At the DFT-PBEsol level, an interstitial H atom in GaP (charge state -1) shows a d(H–Ga) to the closest Ga atom of 1.79 angstrom, a spring constant for stretching between hydrogen and the closest gallium atom of 2.6 eV/Å², a d(H–Ga) for the 2nd–4th nearest Ga atoms of 2.35 angstrom, a H–Ga stretching force constant for the 2nd to 4th nearest Ga atoms of -0.7 eV/Å², a shortest H–P distance around H (×3) of 2.78 angstrom and a H–P stretching force constant for the 3 nearest P neighbors of 1.3 eV/Å².
At the DFT-PBEsol level, a H-for-O substitution in alpha-Ga₂O₃ (charge state +1) shows a shortest H–Ga distance around H (×2) of 1.86 angstrom, a H–Ga stretching force constant for the 2 nearest Ga neighbors of 0.2 eV/Å², a H–Ga distance (3rd to 4th nearest Ga atoms) of 2.41 angstrom and a H–Ga stretching force constant for the 3rd to 4th nearest Ga atoms of -0.8 eV/Å².